the gas-phase dissociative ionization e⁻ + Rh(allyl)2 → Rh(allyl)⁺ + allyl + 2 e⁻ was studied in CCSD(T)//ωB97X-D3(BJ) (remark: not checked against measurements), where its thermochemical threshold E_th(0 K) equals 9.68 eV. Within ωB97M-V//ωB97X-D3(BJ), the ClF₄⁻ + F dissociation channel of electron attachment to an isolated ClF₅ molecule (remark: not checked against measurements) is found to have a thermochemical threshold E_th(0 K) of -3.51 eV. Within B2GP-PLYP-D3(BJ)//ωB97X-D3(BJ), the process e⁻ + Mo(CO)₂(PF₃) → Mo(CO)₂ + PF₃⁻ (dissociative attachment, gas phase) (remark: not checked against measurements; a ground state's spin is unsure) is found to have a thermochemical threshold E_th(0 K) of 3.03 eV. Within PBE0-D3(BJ)//ωB97X-D3(BJ), the gas-phase dissociative electron attachment e⁻ + Sn(acac)2 → Sn(acac)⁻ + acac (acac: acetylacetonato) (remark: not checked against measurements; a ground state's spin is unsure) is found to have a thermochemical threshold E_th(0 K) of 2.92 eV. dissociative ionization of gaseous ReOF₃ into ReOF₂ + F⁺ + 2 e⁻ by electron impact was studied in CCSD(T)//ωB97X-D3(BJ) (remark: not checked against measurements), where its thermochemical threshold E_th(0 K) equals 21.31 eV. the NH₃⁺ + ZnCl₂ + 2e⁻ fragmentation channel of gas-phase ZnCl₂(NH₃) under electron impact was studied in ωB97M-V//ωB97X-D3(BJ) (remark: not checked against measurements), where its thermochemical threshold E_th(0 K) equals 10.96 eV. Within r2SCAN-D4//ωB97X-D3(BJ), the gas-phase dissociative electron attachment e⁻ + RuCl2(CO)2 → RuCl(CO)2 + Cl⁻ (remark: not checked against measurements) is found to have a thermochemical threshold E_th(0 K) of -0.59 eV. the gas-phase dissociative ionization e⁻ + PGMEA → CH3OCH2CH(O)CH3⁺ (rearranged) + CH3CO + 2 e⁻ (parent molecule: 1-methoxy-2-propyl acetate) was studied in B2GP-PLYP-D3(BJ)//ωB97X-D3(BJ) (remark: this method's mean absolute error is over its lab check's limit), where its thermochemical threshold E_th(0 K) equals 9.84 eV. Within PBE0-D3(BJ)//ωB97X-D3(BJ), the gas-phase ion-pair formation e⁻ + BCl2(OMe) → BCl(OMe)⁺ + Cl⁻ + e⁻ (remark: not checked against measurements) is found to have a thermochemical threshold E_th(0 K) of 8.23 eV. Within r2SCAN-D4//ωB97X-D3(BJ), the gas-phase dissociative electron attachment e⁻ + PGMEA → CH3CHOC(O)CH3⁻ + CH2OMe (parent molecule: 1-methoxy-2-propyl acetate) (remark: not checked against measurements) is found to have a thermochemical threshold E_th(0 K) of 2.97 eV. the gas-phase dissociative electron attachment e⁻ + InH2(OiPr) → InH(OiPr) + H⁻ was studied in B2GP-PLYP-D3(BJ)//ωB97X-D3(BJ) (remark: not checked against measurements), where its thermochemical threshold E_th(0 K) equals 2.32 eV. Within CCSD(T)//ωB97X-D3(BJ), the gas-phase dissociative ionization e⁻ + GeH2Me → GeHMe⁺ + H + 2 e⁻ (remark: not checked against measurements) is found to have a thermochemical threshold E_th(0 K) of 10.84 eV.